Calculated properties

gas-phase ion-pair formation e⁻ + nPr → C3H6⁺ + H⁻ + e⁻, parent molecule: propyl radical
functional: B2GP-PLYP-D3(BJ)//ωB97X-D3(BJ)
remark: not checked against measurements
reaction threshold energy from thermochemistry at 0 K: 10.36 eV

gas-phase ion-pair formation e⁻ + Si(OH)3(OMe) → Si(OH)3⁺ + OCH3⁻ + e⁻
functional: ωB97M-V//ωB97X-D3(BJ)
remark: not checked against measurements
reaction threshold energy from thermochemistry at 0 K: 10.46 eV

gas-phase dissociative electron attachment e⁻ + TeMe → Te + CH3⁻
functional: r2SCAN-D4//ωB97X-D3(BJ)
remark: not checked against measurements
reaction threshold energy from thermochemistry at 0 K: 2.27 eV

the gas-phase dissociative electron attachment e⁻ + IrCl3 → IrCl2 + Cl⁻
functional: CCSD(T)//ωB97X-D3(BJ)
remark: not checked against measurements
reaction threshold energy from thermochemistry at 0 K: -1.13 eV

gas-phase dissociative electron attachment e⁻ + BH2Me → BHMe⁻ + H
functional: CCSD(T)//ωB97X-D3(BJ)
remark: not checked against measurements
reaction threshold energy from thermochemistry at 0 K: 4.35 eV

gas-phase ion-pair formation e⁻ + Ir(MeCp)(C2H4) → Ir(MeCp)⁻ + C2H4⁺ + e⁻
functional: r2SCAN-D4//ωB97X-D3(BJ)
remark: not checked against measurements
reaction threshold energy from thermochemistry at 0 K: 12.07 eV

the gas-phase ion-pair formation e⁻ + ZrCl4(OMe2) → ZrCl4⁻ + Me2O⁺ + e⁻
functional: B2GP-PLYP-D3(BJ)//ωB97X-D3(BJ)
remark: not checked against measurements
reaction threshold energy from thermochemistry at 0 K: 9.10 eV

gas-phase electron-impact dissociative ionization e + ZnH(NH2) → Zn(NH2)⁺ + H + 2e
functional: ωB97M-V//ωB97X-D3(BJ)
remark: not checked against measurements
reaction threshold energy from thermochemistry at 0 K: 11.49 eV